Simulation summary

crystal; space group; functional; result
Co₂Ni₄Ga₂C; No. 123; DFT-r2SCAN; formation energy from the elements -0.15 eV atom⁻¹
Si2Te2I; P-1; r2SCAN+rVV10; "electric field gradient Vzz at I 70.0 ×10²¹ V/m²; EFG asymmetry parameter η at the I site 0.09; unsigned quadrupole coupling constant (QCC) of I 1165 MHz; highest I NQR frequency 349 MHz"
Na₅PuO₅; No. 12; DFT-r2SCAN; VB1–VB2 splitting in the spin channel of the VBM 0.00 eV
TlV3O6(SeO3)2; P63; DFT-HSE06; calculated energy band gap 3.95 eV
C₁₅H₉NO₄; No. 2; r2SCAN+rVV10; "electron effective mass along a direction 12° from [1−11] 0.85 m_0; me* at 22° from a 4.6 m_0; electron effective mass m* along a direction tilted 20° from the reciprocal axis b* 21 m_0"
Rb2LiAmBr6; Fm-3m; r2SCAN+rVV10; "valence band effective density of states Nv at room temperature 3e+20 cm^-3; VB1–VB2 splitting in the spin channel of the VBM 0.00 eV; absolute energy difference between the majority- and minority-spin VBMs 0.91 eV"
Ti₄ZnC₂; No. 63; DFT-r2SCAN; "mean Bader charge on titanium atoms 1.41 e; mean Bader charge on zinc atoms -1.50 e; mean Bader charge on carbon atoms -2.07 e"
Ca₄AsNTe; No. 63; r2SCAN+rVV10; formation energy from the elements -1.49 eV atom⁻¹